[DFT (LDA)] Ti (space group Im-3m): DOS near E_F (about ±0.2 eV) = 2.292 states/eV per atom, mean Fermi velocity ⟨v_F⟩ = 2.989 10⁵ m/s
[DFT-PBEsol] NiSn (space group Pm-3m): DOS near E_F (about ±0.2 eV) = 0.553 states/eV per atom, mean Fermi velocity ⟨v_F⟩ = 6.078 10⁵ m/s, elastic stiffness constant C11 = 150.9 GPa, elastic stiffness constant C12 = 109.4 GPa, elastic stiffness constant C44 = -0.90 GPa
[DFT-PBEsol] ZrTaCSi (space group R3m): DOS near E_F (about ±0.2 eV) = 0.610 states/eV per atom, mean Fermi velocity ⟨v_F⟩ = 4.271 10⁵ m/s
[DFT-PBE] ordered Rh2Sb0.5As0.5 (space group R-3m): DOS near E_F (about ±0.2 eV) = 0.397 states/eV per atom